Simulation summary

Co3Ta (space group Pmmn)
functional: r2SCAN
remark: without LO-TO splitting
highest-frequency Γ mode without LO–TO splitting: 267 cm^-1

In2Cu4TiHf (space group P4/mmm)
functional: HSEsol
calculated energy band gap: 0.0 eV

HfTiSi2O8 (space group C222), -2.25% uniaxial strain along [010], other dimensions held
functional: r2SCAN+D3(BJ)-ATM
calculated energy band gap: 2.8 eV

Au2TiYGe2 (space group P3m1)
functional: AM05
density of electronic states g(E) within roughly 0.2 eV on either side of the Fermi level: 0.636 states/eV per atom
maximum local spin moment: 0.000 μB

La3As2Se (space group C2/m)
functional: HSE06
mean atomic volume: 29 A^3/atom

Zn4Mg2SeTe5 (space group P3m1), same cell size and shape as Cd2Zn4SeTe5
functional: HSEsol
calculated energy band gap: 1.5 eV

BiAsSe2Te (space group P2_1/m), at p = 3 GPa
functional: r2SCAN+D3(BJ)
frequency of the lowest Γ-point optical mode (negative values denote imaginary frequencies): -29.90 cm^-1

TiZr2HfO8 (space group Pm), +3% biaxial (001) strain at constant perpendicular cell length
functional: HSE06
calculated energy band gap: 4.8 eV